Calculated properties

Rh on free-standing 1L h-BN with an H-passivated single-ring hexavacancy, one H on each of its 6 edge atoms (transition state for permeation through the layer) was studied in r2SCAN+rVV10, where its shortest Rh-H distance equals 2.14 Å.
A C atom (in C11H10Co2O5; bonded to O and Co, and to 3 Mo of the surface; one of 4 alike) of the adsorbed product of the step CCTBA → CO* + C11H10Co2O5* (CCTBA dissociates at its Co-C bond) on bare Mo(110) (coverage 0.89 per nm²) was studied in PBEsol ΔSCF on r2SCAN+rVV10 geometries (remark: not checked against measurements; the product may have lower forms), where its core-level C 1s binding-energy shift (relative to C bonded to O and Co in gaseous CCTBA, a mean over 6 such atoms, after adding the adsorbate-free surface's work function) equals -3.59 eV.